DFT results

Task: estimate the PBEsol on HSE06 geometries result for Si substituting for Hf complexed with Sc substituting for Hf in HfO2 (Pca21, No. 29) (charge -2, spin 1/2, about C1 symmetry, nucleus: O with 3 Hf at 2.08 to 2.14 Å, 2.65 Å from the atom with the most spin) (remark: the electron may be partly the host's own).
Answer: ¹⁷O Fermi contact term -43.0 MHz, axial component of the ¹⁷O hyperfine tensor, (A∥ − A_iso)/2 -4.39 MHz, ¹⁷O quadrupolar coupling constant CQ -1.11 MHz and integrated spin magnetization in the atom's Voronoi volume 0.050 electrons

Task: estimate the PBEsol result for the band of the C-C stretch of CH3 bonded to C (mixed with the rock of CH3 bonded to C; skeletal bend at C bonded to three C and N; the highest in wavenumber of 3 such; 4 modes per cell) at the reacting site after the step O-H* + Mo(NtBu)2(NMe2)2 → O-Mo(NtBu)2(NMe2)* + HNMe2 on SiO2(101) (α-cristobalite, 4.9 single silanols/nm²) (simulation cell of 1.6 nm²) (remark: not checked against measurements; the product may have lower forms; rough, from few k-points).
Answer: IIR per cell (in-plane, x + y) 82 km/mol